{"formula": "Sr₂CuZn", "sg": "R3m, rhombohedral", "case": "using the Sr₂PtZn cell parameters", "xc": "r2SCAN+SOC", "calculated energy band gap [eV]": 0.00}
{"formula": "Rb2AuH5", "sg": "I4mm", "case": "+3.6% biaxial strain in the (001) plane, other dimensions held", "xc": "HISS+SOC", "calculated energy band gap [eV]": 2.95}
{"formula": "strontium peroxide", "sg": "Cmcm, orthorhombic", "case": "under uniaxial strain of +0.75% in the [001] direction", "xc": "PET-MAD-S 1.6 (machine-learned potential)", "remark": "doubtful: it relaxed to a cell whose proportions differ from the given one's by over 8%", "ΔE vs. the undeformed cell [meV per atom]": 0.498, "applied uniaxial stress (σ > 0 for tension) [GPa]": 1.208}
{"formula": "K2Na2ZrS3Se", "sg": "Cm", "xc": "PBEsol", "remark": "doubtful", "hole effective mass (harmonic mean over directions) [m_0]": 3.624}
{"formula": "Ti₃CuAl₂", "sg": "P3m1, trigonal", "xc": "r2SCAN", "N(E) within ~0.2 eV of EF [states/eV per atom]": 0.943, "ħω_p (directional average) [eV]": 3.489, "intraband plasma energy for polarisation parallel to the basal plane [eV]": 4.150, "c-axis Drude plasma frequency [eV]": 1.439, "(ρλ)_avg over directions [10⁻¹⁶ Ω m²]": 11.18, "(ρλ)_ab [10⁻¹⁶ Ω m²]": 8.079}
{"formula": "Pt4Zn", "sg": "I4/m", "xc": "optB86b-vdW", "N(E) within ~0.2 eV of EF [states/eV per atom]": 1.090}
{"formula": "CaAl₂Ge₂", "sg": "C2/m, monoclinic", "xc": "HSE06", "calculated energy band gap [eV]": 0.00}
{"formula": "AgPd", "sg": "P4/nmm, tetragonal", "case": "superlattice with a 4 + 4 repeat", "xc": "r2SCAN+rVV10", "calculated energy band gap [eV]": 0.00}
{"formula": "Nb₄V₂Mo₃", "sg": "P3̄m1, trigonal", "xc": "MACE-MPA-0 (machine-learned potential)", "elastic tensor component C44 [GPa]": 84.97, "VRH Poisson's ratio": 0.392, "longitudinal sound speed in the polycrystalline material [km s⁻¹]": 5.745, "transverse sound velocity vt of the polycrystalline aggregate [km s⁻¹]": 2.419, "Debye temperature from elastic wave velocities [K]": 320.7}
{"formula": "Rb₂SeI₄", "sg": "I4/mmm, tetragonal", "xc": "PBEsol", "elastic tensor component C13 [GPa]": 4.92, "elastic tensor component C33 [GPa]": 13.85, "elastic tensor component C44 [GPa]": 4.98, "VRH Poisson's ratio": 0.254, "longitudinal sound speed in the polycrystalline material [km s⁻¹]": 1.980, "transverse sound velocity vt of the polycrystalline aggregate [km s⁻¹]": 1.138}
{"formula": "HfSi3C4", "sg": "P-4m2", "xc": "SCAN", "calculated energy band gap [eV]": 0.89}
{"formula": "GaSiCN", "sg": "P3m1, trigonal", "xc": "DD-RSH-CAM", "calculated minimum direct band gap [eV]": 4.433}
{"formula": "ErPtBi", "sg": "F-43m", "case": "-1% biaxial strain in the (001) plane", "xc": "PBEsol", "remark": "doubtful", "N(E) within ~0.2 eV of EF [states/eV per atom]": 2.746, "ΔE vs. the undeformed cell [meV per atom]": 2.180}
{"formula": "Ti₃Cu₄Ge₂", "sg": "P6̄2m, hexagonal", "xc": "PBEsol", "remark": "without LO-TO splitting", "ω_max(Γ) [cm-1]": 298}
{"formula": "CdZn₂Te₃", "sg": "Cc, monoclinic", "case": "(001) in-plane biaxial strain of -1.5%", "xc": "r2SCAN", "ΔE vs. the undeformed cell [meV per atom]": 4.117, "mean in-plane normal stress in the tension-positive convention [GPa]": -1.465}
{"formula": "CdZnSeTe", "sg": "R3m, rhombohedral", "case": "(101̄0) in-plane biaxial strain of +1.6%", "xc": "PET-OMAD-S (machine-learned potential)", "ΔE vs. the undeformed cell [meV per atom]": 3.491, "mean in-plane normal stress in the tension-positive convention [GPa]": 1.252}
{"formula": "Mg₂Hg₂S₃Se", "sg": "P3m1, trigonal", "case": "using the Mg₂Cd₂S₃Se cell parameters", "xc": "PET-OMat-S (machine-learned potential)", "lowest ω_opt(Γ) (< 0 if imaginary) [cm-1]": 22.89}
{"formula": "SnPb₂O₄", "sg": "P1, triclinic", "case": "(001) in-plane biaxial strain of +1.5%", "xc": "LDA", "calculated energy band gap [eV]": 1.87}
{"formula": "MnAu2Ga", "sg": "Fm-3m", "case": "+1.2% uniaxial strain along [110]", "xc": "HISS", "V/N [A^3/atom]": 16.8}
{"formula": "RuNiCu", "sg": "P4mm, tetragonal", "xc": "BEEF-vdW", "magnetic moment per atom [μB per atom]": 0.11}
{"formula": "Cs3TaS2Se2", "sg": "Fmm2", "xc": "r2SCAN", "remark": "without LO-TO splitting", "ω_max(Γ) [cm-1]": 431}
{"formula": "Sn2Pb2CGe3", "sg": "Pmm2", "xc": "PET-OMat-S (machine-learned potential)", "V/N [A^3/atom]": 27.8}
{"formula": "MgZn₂S₂Se", "sg": "I4̄m2, tetragonal", "case": "shear strain of +0.75% between the [110] and [001] directions", "xc": "PET-MAD-S 1.6 (machine-learned potential)", "average lattice thermal conductivity at 300 K [W/m-K]": 13.48, "phonon thermal conductivity κph in the plane normal to c at 300 K [W/m-K]": 14.79, "average κL at 300 K (isotopically pure) [W/m-K]": 14.01}
{"formula": "Ca₂PtSe", "sg": "P4/mmm, tetragonal", "xc": "PET-MAD-S 1.6+D3(BJ) (machine-learned potential)", "remark": "without LO-TO splitting", "ω_max(Γ) [cm-1]": 210}